Calculated properties

The (11-20) facet of Sn<sub>4</sub>GeTe<sub>5</sub> (space group R-3m, no. 166) (6.6 Å slab) was studied in LDA (remark: doubtful: the cells may differ in a second way, such as a distortion that only some of them made, so their differences needn't come from the stated change), where its electron affinity χ equals 4.52 eV.